Computed values

Calculations on a Cl–As defect pair (Clᵢ–As_{Si}) in Si (total magnetization (μB): 1 for q = +1, 0 for q = 0, metastable minimum for q = 0) with HSE06 (remark: one charge is never the lowest (negative U); such energies were too low in their lab check) yield an Eem^vert (e⁻ capture, initial q = +1) of 0.14 eV, a vertical defect-to-conduction-band transition energy, initial charge 0 of 0.64 eV, a vertical transition energy for radiative hole capture, initial charge state 0 of 0.50 eV and a vertical valence-band-to-defect transition energy, initial charge +1 of 1.01 eV.
Calculations on a Be–Al defect pair (Be_{Ga}–Al_{Ga}) in GaN (total magnetic moment 1 μB for q = 0 and 0 μB for q = -1) with HSE06 (remark: such energies were too low in their lab check) yield an Eem^vert (e⁻ capture, initial q = 0) of 1.59 eV and a vertical valence-band-to-defect transition energy, initial charge 0 of 1.62 eV.
With r²SCAN, we obtain for a Pt atom occupying a Mg lattice site in MgO (total magnetic moment 2 μB for q = 0 and 1 μB for q = -1) (remark: such energies were too low in their lab check) an Eem^vert (e⁻ capture, initial q = 0) of 0.10 eV, a vertical defect-to-conduction-band transition energy, initial charge -1 of 3.01 eV, a vertical transition energy for radiative hole capture, initial charge state -1 of 2.69 eV and a vertical valence-band-to-defect transition energy, initial charge 0 of 5.59 eV.
With HSE06, we obtain for a N–N defect pair (N_{O}–N_{O}) in monoclinic HfO₂ (P2₁/c) (first O site 4-coordinate by Hf, mean 2.20 Å, second O site 4-coordinate by Hf, mean 2.20 Å, spin-only moments 1 μB (charge -1) and 0 μB (charge -2), charge -2 in a higher-lying local minimum) (remark: one charge is never the lowest (negative U); the pair isn't bound at some charges; the host also self-traps holes; such energies were too low in their lab check) a vertical transition energy for radiative hole capture, initial charge state -2 of 1.01 eV and a vertical valence-band-to-defect transition energy, initial charge -1 of 3.17 eV.
With HSE06, we obtain for a Fe atom occupying a Si lattice site in 3C-SiC (total magnetic moment 2 μB for q = +2 and 1 μB for q = +1) (remark: the spin is unsure; such energies were too low in their lab check) an Eem^vert (e⁻ capture, initial q = +2) of 1.91 eV and a vertical valence-band-to-defect transition energy, initial charge +2 of 0.32 eV.
With HISS, we obtain for a vacancy–Si defect pair (V_{As}–Si_{As}) in GaAs (total magnetic moment 1 μB for q = +1 and 0 μB for q = 0) (remark: one charge is never the lowest (negative U); such values missed their lab check) an Eem^vert (e⁻ capture, initial q = +1) of 0.69 eV and a vertical valence-band-to-defect transition energy, initial charge +1 of 1.02 eV.
Calculations on a Ti atom occupying a Zr lattice site in monoclinic ZrO₂ (total magnetic moment 0 μB for q = 0 and 1 μB for q = -1) with DD-r2SCAN (remark: the host also self-traps holes; such values missed their lab check) yield a vertical transition energy for radiative hole capture, initial charge state -1 of 2.97 eV and a vertical valence-band-to-defect transition energy, initial charge 0 of 5.10 eV.
With HISS, we obtain for a F atom occupying an O lattice site in bixbyite Y₂O₃ (total magnetic moment 0 μB for q = +1 and 1 μB for q = 0) (remark: the host also self-traps holes; such values missed their lab check) a vertical transition energy for radiative hole capture, initial charge state 0 of 4.31 eV.
With HSE06, we obtain for a Cr atom occupying a Ti lattice site in rutile (TiO₂) (total magnetic moment 2 μB for q = 0 and 3 μB for q = -1) (remark: depends on the cell's size; the host also self-traps holes; such energies were too low in their lab check) a vertical transition energy for radiative hole capture, initial charge state -1 of 0.09 eV and a vertical valence-band-to-defect transition energy, initial charge 0 of 2.16 eV.
Calculations on a Li–C defect pair (Liᵢ–C_{O}) in α-quartz SiO₂ (P3₂21) (total magnetic moment 0 μB for q = +3 and 1 μB for q = +2) with DD-r2SCAN (remark: the same atoms are lower as another defect; one charge is never the lowest (negative U); the pair isn't bound at some charges; an unsure charge correction; such values missed their lab check) yield an Eem^vert (e⁻ capture, initial q = +3) of 6.06 eV, a vertical defect-to-conduction-band transition energy, initial charge +2 of 9.24 eV, a vertical transition energy for radiative hole capture, initial charge state +2 of 1.34 eV and a vertical valence-band-to-defect transition energy, initial charge +3 of 4.52 eV.
Calculations on an interstitial Ta atom in beta-Si₃N₄ (total magnetization (μB): 1 for q = 0, 0 for q = -1, metastable minimum for q = -1) with HISS (remark: one charge is never the lowest (negative U); such values missed their lab check) yield an Eem^vert (e⁻ capture, initial q = 0) of 0.15 eV, a vertical defect-to-conduction-band transition energy, initial charge -1 of 1.12 eV, a vertical transition energy for radiative hole capture, initial charge state -1 of 5.50 eV and a vertical valence-band-to-defect transition energy, initial charge 0 of 6.47 eV.
Calculations on a N atom occupying an O lattice site in ZrHfO₄ (Pc) (on the O sublattice with 2 Hf and 2 Zr neighbours, average bond length 2.19 Å, total magnetization 1 μB for q = +4 and 0 μB for q = +3) with DD-r2SCAN (remark: it has rearranged away from the named sites; one charge is never the lowest (negative U); such values missed their lab check) yield an Eem^vert (e⁻ capture, initial q = +4) of 3.32 eV and a vertical defect-to-conduction-band transition energy, initial charge +3 of 6.27 eV.
Calculations on a vacancy–C defect pair (V_{O}–C_{Al}) in α-Al₂O₃ (total magnetization (μB): 0 for q = +3, 1 for q = +2, metastable minimum for q = +3) with r²SCAN (remark: one charge is never the lowest (negative U); such energies were too low in their lab check) yield an Eem^vert (e⁻ capture, initial q = +3) of 2.63 eV, a vertical defect-to-conduction-band transition energy, initial charge +2 of 6.94 eV, a vertical transition energy for radiative hole capture, initial charge state +2 of 0.21 eV and a vertical valence-band-to-defect transition energy, initial charge +3 of 4.52 eV.
With HSE06, we obtain for an As atom occupying an O lattice site in ZnO (total magnetic moment 1 μB for q = +4 and 0 μB for q = +3) (remark: it has rearranged away from the named sites; one charge is never the lowest (negative U); the same atoms are lower as another defect; an unsure charge correction; such energies were too low in their lab check) an Eem^vert (e⁻ capture, initial q = +4) of 1.12 eV and a vertical valence-band-to-defect transition energy, initial charge +4 of 1.42 eV.
Calculations on a Zr atom occupying a Ga lattice site in GaP (total magnetic moment 1 μB for q = 0 and 2 μB for q = -1) with HSE06 (remark: such energies were too low in their lab check) yield an Eem^vert (e⁻ capture, initial q = 0) of 0.21 eV, a vertical defect-to-conduction-band transition energy, initial charge -1 of 0.36 eV, a vertical transition energy for radiative hole capture, initial charge state -1 of 1.90 eV and a vertical valence-band-to-defect transition energy, initial charge 0 of 2.05 eV.
With HSE06, we obtain for a C atom occupying a N lattice site in hexagonal BN (total magnetic moment 0 μB for q = +1 and 1 μB for q = 0) (remark: such energies were too low in their lab check) an Eem^vert (e⁻ capture, initial q = +1) of 5.24 eV and a vertical valence-band-to-defect transition energy, initial charge +1 of 0.31 eV.